Simulation summary

Hf₂TiN₂ [C2/m] | PBEsol | incompressibility 218 GPa
Sn₃PtS₇Se [Cm], Sb(Sn) (next to 6 S), 1 in 6 | HSE06 | calculated gap between the highest occupied and lowest unoccupied levels 0.000 eV
BaSr₂CaSe₄ [P2/m], Sb(Se) (next to 2 Ba, 1 Ca and 3 Sr), 1 in 16 | r2SCAN | substitution energy E_sub 3.64 eV
SrCa4O5 [C2/m], S substituting for O (next to 4 Ca and 2 Sr), 1 in 15 | SCAN+rVV10 (remark: doubtful: it includes the strain energy of another functional's geometry) | substitution energy E_sub 3.17 eV
Ga2Al2P3As [P3m1], (11-20) surface, 9.7 Å film | HSE06 | E_vac − E_VBM 5.97 eV
La₈Bi₂AsP₃Te₂ [C2/m] | PET-OMAD-S (machine-learned potential) | Voigt–Reuss–Hill shear modulus 22.44 GPa | polycrystalline Young's modulus (Hill) 59.96 GPa | highest Γ-point phonon frequency of the simulation cell 225.9 cm-1 | mixing enthalpy with respect to P2/m La₄BiAs₂Te and P2/m La₄BiP₂Te 0.860 meV per atom | Poisson's ratio (Voigt–Reuss–Hill average) 0.336 | aggregate compressional wave velocity VP 3.711 km/s
HfVCo₄ [F-43m], v(V)×, 24-atom cell, from the pure elements | PBEsol | E_f 1.76 eV
Ga₃AlPAs₃ [P3m1], (11-20) facet, 7.9 Å film | r²SCAN+D4 | surface energy σ 0.81 J m⁻²
Sb₄Te₂Se [C2/m], V(Te)× (site 1 of 2), 42-atom cell, from the pure elements | rVV10 | E_f 1.60 eV
Ag₅Sn, (010) surface slab, about 9 Å thick ({110} on the underlying cubic axes) | PBEsol (remark: doubtful) | E_vac − EF 4.12 eV
LaRuIrP₂ [I-4m2] | HSE06 | density of states N(E) averaged over approximately EF ± 0.4 eV 0.316 states/eV per atom
Ca4Al2N [I41/amd] | PBEsol | ΔHf -0.53 eV/atom
Al₁₂Si [Im-3] | PET-OMat-S (machine-learned potential) | ΔHf 0.09 eV/atom
Ba₂PbCaSe₃S [P1] | PBEsol | volume per atom 30.1 Å3/atom
Cu₂ZrSSeTe [C2/m] | HSE06 | calculated minimum direct band gap 1.138 eV
TiTe2 [R-3m], neutral Ti vacancy, 36-atom cell | HSE06+D3(BJ) | density of states N(E) averaged over approximately EF ± 0.4 eV 0.276 states/eV per atom
Ti₂V₂C₃N [R-3m], Sn(V), 1 in 8 | r2SCAN | lattice parameter a 3.011 Å | c-axis length 29.36 Å | average of the 6 shortest interatomic distances from the doping site 2.195 Å | atomic volume change ΔΩ/Ω0 2.912 %
Sc₂SbSe [Pnma] | r²SCAN+SOC | calculated band gap 0.00 eV
Ca₄NBiSe [Cmcm], V(Ca)× (site 3 of 3), 28-atom cell, from the pure elements | PBEsol | E_f 3.82 eV
SmOBr [P4/nmm], (1 0 0) facet, 3.9 Å film | PBEsol | total magnetic moment per atom 1.67 Bohr magnetons per atom
Ti₂MoC₂Si [P6₃mc], V(C)× (next to 6 Ti), 48-atom cell | HSE06 | density of states N(E) averaged over approximately EF ± 0.4 eV 0.257 states/eV per atom
LaPd₅Ag₂ [I4/mmm], (1 0 0) facet, 10.4 Å film | HSE06 | E_vac − EF 4.06 eV
Zn₁₃Al₂ [R-3m], Hᵢ×, 30-atom cell, Al-rich | HSE06 (remark: doubtful: it includes the strain energy of another functional's geometry) | E_f 1.54 eV
SnSi₄ [Cm], Siᵢ×, 30-atom cell | HSE06 | calculated widest gap in the density of states around EF 0.215 eV | calculated gap between the highest occupied and lowest unoccupied levels 0.215 eV